Task: estimate the DFT-PBEsol result for orthorhombic Fe$_{2}$PtCo (Pmmm).
Answer: density of states within about 0.2 eV of the Fermi energy 1.075 states/eV per atom, mean carrier speed at the Fermi energy 2.948 10⁵ m/s, spin polarization P close to the Fermi level -53.29 % and max. atomic spin moment m$_{s}$ 2.659 μ_B

Task: estimate the revPBE result for tetragonal MnO (P4$_{2}$/mmc) (remark: not the ground state; doubtful).
Answer: density of states within about 0.2 eV of the Fermi energy 0.509 states/eV per atom and spin polarization P close to the Fermi level 20.64 %

Task: estimate the SCAN result for monoclinic VCrH (Cm).
Answer: density of states within about 0.2 eV of the Fermi energy 0.516 states/eV per atom and mean carrier speed at the Fermi energy 3.239 10⁵ m/s

Task: estimate the DFT-PBE result for trigonal WMoN$_{2}$ (P-3m1) (under biaxial strain of +2.4% in the (10-10) plane).
Answer: density of states within about 0.2 eV of the Fermi energy 0.500 states/eV per atom, mean carrier speed at the Fermi energy 6.703 10⁵ m/s, strain energy per atom 26.43 meV atom⁻¹ and mean biaxial stress (tension positive) 16.84 GPa

Task: estimate the DFT-PBEsol result for tetragonal VCu$_{2}$Ge (P4/mmm).
Answer: density of states within about 0.2 eV of the Fermi energy 0.536 states/eV per atom and mean carrier speed at the Fermi energy 3.242 10⁵ m/s

Task: estimate the DFT-r2SCAN result for hexagonal WN (P6$_{3}$mc) (+1.5% shear deformation between [0001] and [1-100]).
Answer: density of states within about 0.2 eV of the Fermi energy 0.665 states/eV per atom, mean carrier speed at the Fermi energy 4.030 10⁵ m/s, strain energy per atom 0.566 meV atom⁻¹ and shear stress component 0.993 GPa

Task: estimate the DFT-PBEsol result for orthorhombic Re$_{3}$Co$_{5}$ (Pmm2) (under biaxial strain of +1.2% in the (010) plane).
Answer: density of states within about 0.2 eV of the Fermi energy 1.023 states/eV per atom, spin polarization P close to the Fermi level -20.80 %, max. atomic spin moment m$_{s}$ 1.336 μ_B, strain energy per atom 5.965 meV atom⁻¹ and mean biaxial stress (tension positive) 6.542 GPa

Task: estimate the DFT-PBE result for tetragonal CeLaCo$_{2}$Si$_{2}$ (P4mm) (under biaxial strain of -1% in the (001) plane).
Answer: density of states within about 0.2 eV of the Fermi energy 1.432 states/eV per atom, spin polarization P close to the Fermi level 78.71 % and max. atomic spin moment m$_{s}$ 0.432 μ_B

Q: What does DFT-PBEsol give for orthorhombic In$_{2}$B$_{2}$P$_{3}$As (Pmm2) (under biaxial strain of +1.5% in the (100) plane)?
A: The density of states within about 0.2 eV of the Fermi energy is 0.172 states/eV per atom, the strain energy per atom is 4.205 meV atom⁻¹ and the mean biaxial stress (tension positive) is 2.058 GPa.

Task: estimate the DFT-PBE result for monoclinic BaSrGa$_{8}$ (C2/m) (+2% strain along the [100] axis, no transverse cell relaxation).
Answer: density of states within about 0.2 eV of the Fermi energy 0.249 states/eV per atom, strain energy per atom 2.008 meV atom⁻¹ and σ (uniaxial, tension positive) 1.461 GPa

Q: What does optB88-vdW give for an isolated sheet of Cu$_{2}$SeTe?
A: The density of states within about 0.2 eV of the Fermi energy is 0.558 states/eV per atom.

Task: estimate the DFT-r2SCAN result for cubic MnFePd$_{6}$ (Fm-3m) (under biaxial strain of +1.5% in the (001) plane).
Answer: density of states within about 0.2 eV of the Fermi energy 0.632 states/eV per atom and max. atomic spin moment m$_{s}$ 4.108 μ_B